Computed values

Formula	Symmetry	System	Functional	Energy of substitution [eV]
HfZrO4	Pmn21	Ti substituting for Zr, 1 in 4	GGA-PBEsol	1.29